Q: What does HSE06 (relaxed in HSE06) give for interstitial H in amorphous In-Si oxide (In:Si = 5:1) (155-atom sample no. 4, Fermi level at the conduction band minimum, against ½H2) (remark: a learned potential made the glass; not checked against measurements; includes a lasting rearrangement of the glass)?
A: The formation energy of a hydroxyl with two nearby trapped electrons at the most stable site in charge state -1 is -0.02 eV.

Task: estimate the HISS result for an O vacancy in amorphous In-Ga oxide (In:Ga = 1:1) (180-atom sample no. 2, Fermi level at the conduction band minimum, against ½O2) (remark: a learned potential made the glass; not checked against measurements).
Answer: formation energy E^f[X^q] of the lowest-energy site, q = +2 2.91 eV

Q: What does DD-PBE0 give for interstitial H in non-crystalline In-Si oxide of metal ratio In:Si = 14:1 (152-atom supercell, sample 4, E<sub>F</sub> at the CBM, referenced to ½H<sub>2</sub>) (remark: a learned potential made the glass; not checked against measurements; includes a lasting rearrangement of the glass)?
A: The formation energy of a hydroxyl with two nearby trapped electrons at the most stable site in charge state -1 is 0.15 eV.

Q: What does HSE06 give for an extra H atom placed interstitially in amorphous In-Ga-Sn-Zn oxide with In:Ga:Sn:Zn = 2:1:1:2 (145-atom supercell, sample 1, E<sub>F</sub> at the CBM, referenced to ½H<sub>2</sub>) (remark: a learned potential made the glass; not checked against measurements)?
A: The formation energy E^f[X^q] of the lowest-energy site, q = +1 is -1.14 eV, the formation energy at the energetically preferred site for net charge -1, taking only the hydride form for the -1 state is 1.29 eV and the formation energy of a hydroxyl with two nearby trapped electrons at the most stable site in charge state -1 is 0.62 eV.